Simulation summary

According to HSE06 hybrid DFT, the (110) surface of LiSr2Al(CN2)4 (C2/c) (ending in N over LiSrC, from the bulk band edges) has an electron affinity of 0.8 eV.

According to r2SCAN meta-GGA, the (10-10) facet of C40 CrSi2 (half a plane of Si termination above Si, from the bulk band edges) has an electron affinity of 4.0 eV.

According to r2SCAN+U, the (100) facet of VNaSi2O6 (C2/c, no. 15) (half a plane of NaV termination above O, from the bulk band edges) has an electron affinity of 1.7 eV.

At the HSE06 hybrid DFT level, the (100) facet of BiSb3Te6 (Cm, no. 8) (2 Te termination above Sb, from the bulk band edges) shows an electron affinity of 4.4 eV.

At the HSE06 hybrid DFT level, the (110) facet of rutile NiF2 (P42/mnm, no. 136) (F termination above Ni2F2, from the bulk band edges) shows an electron affinity of 3.5 eV.

According to HSE06 hybrid DFT, the (10-12) facet of ZnCuLaP2 (P3m1, no. 156) (P termination above LaCu, from the bulk band edges) has an electron affinity of 3.4 eV.

According to r2SCAN+U, the (001) facet of Fe2GdBaO5 (Pmma, no. 51) (half a plane of Ba2O2 termination above Fe, from the bulk band edges) has an electron affinity of 0.6 eV.

According to HSE06 hybrid DFT, the (001) surface of InGaSb2 (I-42d) (ending in half a plane of Sb over InGa, from the bulk band edges) has an electron affinity of 4.2 eV.

At the HSE06 hybrid DFT level, the (21-30) facet of 4H-ZnS (ZnS termination above Zn2S2, from the bulk band edges) shows an electron affinity of 3.4 eV. Experiment gives ZnS (phase not stated) an electron affinity of 4 eV.

According to HSE06 hybrid DFT, the (01-15) facet of V2Sr2BaO8 (R-3m, no. 166) (3 O termination above O, from the bulk band edges) has an electron affinity of 2.3 eV.

At the HSE06 hybrid DFT level, the (001) facet of SnBe2GeP4 (I-4, no. 82) (half a plane of P termination above BeSn, from the bulk band edges) shows an electron affinity of 3.1 eV.

At the r2SCAN meta-GGA level, the (101) facet of AlPt2Ti2Sb (I-42d, no. 122) (TiSb termination above Pt, from the bulk band edges) shows an electron affinity of 3.6 eV.

According to r2SCAN+U, the (001) surface of Cs2CrH4F10 (P21/c) (ending in half a plane of F over H, half a plane of F and Cs, from the bulk band edges) has an electron affinity of 6.8 eV.

According to HSE06 hybrid DFT, the (11-1) surface of Ba2SrTeO6 (C2/m) (ending in O over SrTeO2, from the bulk band edges) has an electron affinity of 0.7 eV.

At the r2SCAN meta-GGA level, the (001) facet of scheelite-type TcKO4 (I41/a, no. 88) (2 O termination above KTc, from the bulk band edges) shows an electron affinity of 4.2 eV.

At the HSE06 hybrid DFT level, the (01-12) facet of Pb8InRb5 (R-3m, no. 166) (RbPb termination above Rb, from the bulk band edges) shows an electron affinity of 1.9 eV.